First-principles data

| crystal | symmetry | functional | remark | alloy formation enthalpy from the F4̄3m parent compounds AgBr and CuBr [meV/atom] |
|---|---|---|---|---|
| CuAgBr₂ | P4̄m2, No. 115 | PET-MAD-S 1.6 (machine-learned potential) | doubtful: the cell and its end members may not have kept one structure | 4.074 |